Computed values

HSE06 hybrid DFT predicts that a Mo atom occupying an Y lattice site (Mo_Y) in cubic yttrium oxide in Ia-3, no. 206 (Wyckoff site 8a, coordination number 6 with O ligands, mean distance 2.28 Å, each chemical potential equal to the energy per atom of the pure element) (remark: a hybrid suits this metal reservoir poorly; not checked against measurements) has a ΔEf(q = -1) with the Fermi energy at the VBM of 11.15 eV.

r2SCAN+rVV10 with HSE06 band edges predicts that interstitial Mg in Al2SbAs in P-4m2 (an ordered alloy) (remark: a lower state may be missing; spin-orbit coupling matters here, and is left out) has a double donor level (2+/+) above Ev of 1.19 eV and a double donor level (2+/+) below Ec of 0.14 eV.

HSE06 hybrid DFT gives an O vacancy with added 2 F near the interface of amorphous SiO2 on amorphous InGaZnO4 (model 2) (z = 2.3 Å into amorphous InGaZnO4, with z = 0 at interface 1) (remark: one site in one model; includes a wider rearrangement of the stack; not checked against measurements) a total energy gain from adding 2 free F atoms, charge state 0 throughout of 9.76 eV.

r2SCAN+rVV10 predicts that GaN (wurtzite), Mg content 12.5% and Ti content 12.5% of cation sites (zero pressure, one Ga36Mg6Ti6N48 SQS) has a ρ of 5.393 g/cm³, an effective polar optical phonon frequency in the plane normal to c of 543 cm-1 and an effective frequency of polar phonons polarised along c of 503 cm-1.

r2SCAN on r2SCAN+rVV10 geometries gives a C atom (in C14H17Ru; bonded to 2 H and 2 C; one of 2 alike) of the adsorbed product of the step Ru(EtCp)2 → C14H17Ru* + H* (Ru(EtCp)2 dissociates at a C-H bond of an ethyl's CH3) on bare Ru(0001) (coverage 0.99 per nm²) (remark: the product may have lower forms) a ground-state Bader charge of C of 0.05 e and a range (max − min) of C 1s shifts over like atoms in the initial-state approximation of 0.14 eV.

r2SCAN + one-dimensional multiphonon theory with HSE06 coupling predicts that a Cl atom occupying a C lattice site neighboring a C vacancy (Cl_C–V_C) in 4H-silicon carbide (hexagonal–hexagonal C site pair, spin magnetic moment 1 μB at charge +2 and 0 μB at charge +1, in a higher-lying local minimum at charge +2) (remark: such values missed their lab check badly, and real capture can be far faster) has a direct non-radiative multiphonon capture cross-section for holes at 300 K, defect initially in charge state +1 of 1.7e-18 cm².

HSE06 (partly with r2SCAN force constants) + T-matrix and Boltzmann transport gives Li in an interstitial position (Li_i) in germanium (Ge) (1×10²⁰ cm⁻³ of defects in the +1 charge state, neglecting phonon-carrier scattering) (remark: the same calculation in r2SCAN missed its lab check on dopants that give free carriers) a lattice thermal conductivity κL at 300 K with the defect modeled as a massless force-constant perturbation of 60.0 W/mK.

LAK on r2SCAN geometries gives an O atom (bonded to 3 In and 1 Zn; 3.50 Å from the defect) at interstitial H (charge +1; as a hydroxyl; nearest metals In at 2.6 Å, In at 2.6 Å, In at 2.7 Å, In at 3.2 Å and In at 3.5 Å) in amorphous InGaZnO_x (In/Ga/Zn molar ratio 4/1/1) (remark: such values missed their lab check; a learned potential made the glass; the structure isn't a minimum in HSE06) a ¹⁷O quadrupolar coupling constant C_Q of 1.44 MHz.

RPBE gives interstitial F at the coincidence interface of Al-terminated θ-CuAl2(001) with TiN(001) (Γ = 1/0.72 atoms/nm², 1:4 interface supercell, twisted by 0°, TiN lattice strained 0.3% and 0.3%) (remark: the same calculation in r2SCAN missed its lab check; an idealized interface, with no sites tried inside the TiN) a Rice-Wang change in work of separation per solute atom, solute on the CuAl2 fracture surface (negative if embrittling) of -0.75 eV.

LAK on r2SCAN geometries gives an O atom (bonded to 3 Ga; 3.62 Å from the defect) at an O vacancy holding one H (charge -1; as H on metal; the missing O was bonded to 2 Ga and 2 Zn; nearest metals Ga at 1.1 Å, Ga at 1.7 Å, Zn at 2.5 Å, Ga at 3.2 Å and Zn at 3.4 Å) in amorphous Ga-Zn oxide (Ga:Zn = 2:1) (remark: such values missed their lab check; a learned potential made the glass; metals trap two of the electrons, and in HSE06 such forms are almost never as stable as charge +1; includes a lasting rearrangement of the glass) a ¹⁷O quadrupolar coupling constant C_Q of 5.83 MHz.

r2SCAN meta-GGA predicts that a C atom occupying an O lattice site neighboring a Cl atom occupying an O lattice site (C_O–Cl_O) in monoclinic gallium oxide (charge +1, on the O site with 3 Ga at 1.84 to 1.94 Å, atom: C with 1 O at 1.61 Å and 3 Ga at 1.94 to 1.95 Å, part of the defect) has a ground-state Bader charge of C of -0.77 e.

r2SCAN-D4//PBE0-D3(BJ) predicts that the gas-phase reaction InCl2(OMe) → InHCl2 + HCHO (remark: not checked against measurements) has a reaction enthalpy at 298 K of 100.8 kJ mol⁻¹.

r2SCAN+SOC + Boltzmann transport predicts that hexagonal WRh3 in P63/mmc, no. 194 (remark: the same calculation in r2SCAN missed its lab check) has an electron-phonon resistivity at 673 K along [100] of 54.9 μΩ cm, a ρc(673 K), phonon-limited of 46.3 μΩ cm and a directionally averaged electron-phonon resistivity at 673 K of 51.7 μΩ cm.

LAK on r2SCAN geometries gives an O atom (bonded to 1 In, 2 Ga and 1 Zn at 1.90 to 2.19 Å) in amorphous InGaZnO4 of low density (5.53 g/cm³) (defect-free, quenched sample 2) (remark: such values missed their lab check; a learned potential made the glass) a ¹⁷O quadrupolar coupling constant C_Q of 3.09 MHz.

LAK on r2SCAN geometries predicts that an O atom (bonded to 3 Ga; 2.79 Å from the defect) at an O vacancy (charge +2; the missing O was bonded to 1 In and 2 Ga; nearest metals In at 2.2 Å, Ga at 2.2 Å, Ga at 2.3 Å, In at 3.4 Å and Zn at 3.4 Å) in amorphous InGaZnO_x (In/Ga/Zn molar ratio 2/3/1) (remark: such values missed their lab check; a learned potential made the glass) has a ¹⁷O quadrupolar coupling constant C_Q of 4.69 MHz.

HSE06 (partly with r2SCAN force constants) + T-matrix and Boltzmann transport predicts that a Zn atom occupying a Sn lattice site (Zn_Sn) in cassiterite (tin dioxide) (1×10²⁰ cm⁻³ of defects in the -2 charge state, neglecting phonon-carrier scattering) (remark: the same calculation in r2SCAN missed its lab check on dopants that give free carriers; the defect's scattering is probably a little low; the change in the bonds probably reaches beyond the atoms calculated) has an average phonon-defect relaxation rate 1/τ at 1.5 THz, force-constant change only of 0.75 ns⁻¹, an average phonon-defect relaxation rate 1/τ at 2 THz, force-constant change only of 3.4 ns⁻¹, an average phonon-defect relaxation rate 1/τ at 3 THz, force-constant change only of 66 ns⁻¹, an average phonon-defect relaxation rate 1/τ at 4 THz, force-constant change only of 71 ns⁻¹, an average phonon-defect relaxation rate 1/τ at 6 THz, force-constant change only of 87 ns⁻¹ and an average phonon-defect relaxation rate 1/τ at 8 THz, force-constant change only of 85 ns⁻¹.